DFT results

- FeSe (Cmme), at 1 GPa: rev-vdW-DF2 net moment 0.00 μB per atom